Compound & Space group & Case & Method & Remark & Core-level N 1s binding-energy shift (relative to the perfect crystal) [eV] \\
\hline
wurtzite gallium nitride & #186 & P_N-Ge_Ga pair, charge +1, atom: N with 1 Ge at 1.88 Å and 3 Ga at 1.96 to 2.00 Å, 1.9 Å from the defect & HSE06 ΔSCF on r2SCAN geometries & such values missed their lab check & 0.92 \\